amorphous HfO2 with 6.7 OH per nm², carrying the product of O-H* + Ru(PhEt)(Et-chd) → O-Ru(PhEt)(Et-chd·H)*, reaction Ru(PhEt)(Et-chd·H)* + H2 → RuH(PhEt)* + Et-chd·H2, 1.19 nm² cell, gas at 10 Pa | transition-state theory on rev-vdW-DF2//r2SCAN+rVV10 (remark: not checked against measurements; a lower path may exist; one patch of a glass that a learned potential made; the precursor's own reaction is doubtful; the saddle may be that of another motion) | log10 of net reaction events per site per second at 150 °C, disregarding competing reactions: -9.3 | log10 of net reaction events per site per second at 250 °C, disregarding competing reactions: -6.9 | log10 of net reaction events per site per second at 350 °C, disregarding competing reactions: -5.3 | log10 of net reaction events per site per second at 450 °C, disregarding competing reactions: -4.2
TiN(111) covered by a full O layer sitting where the next N layer would be, one-third H-terminated, with the O-WCl4* formed by O-H* + WCl5 → O-WCl4* + HCl, reaction WCl4* + H2 → WHCl3* + HCl, supercell area 0.93 nm², p_gas = 10 Pa | transition-state theory on optB88-vdW//r2SCAN+rVV10 (remark: not checked against measurements; a lower path may exist; the precursor's own reaction is doubtful) | log10 of net reaction events per site per second at 150 °C, disregarding competing reactions: -11.1 | log10 of net reaction events per site per second at 250 °C, disregarding competing reactions: -8.3 | log10 of net reaction events per site per second at 350 °C, disregarding competing reactions: -6.4 | log10 of net reaction events per site per second at 450 °C, disregarding competing reactions: -5.1
amorphous SiO2 with 4.1 OH per nm², reaction O-H* + NiCp2 → O-Ni(C5H5)* + CpH (NiCp2 = bis(cyclopentadienyl)nickel), 1.45 nm² cell, gas at 10 Pa | transition-state theory on HSE06-D3(BJ)//r2SCAN+rVV10 (remark: not checked against measurements; one patch of a glass that a learned potential made; the reference surface relaxed to a lower form; the slab has a lower form) | Arrhenius-form activation energy for release of the gaseous product from the surface at 250 °C: 0.60 eV | log10 of the desorption rate constant of the gaseous product in s⁻¹ at 250 °C: 10.8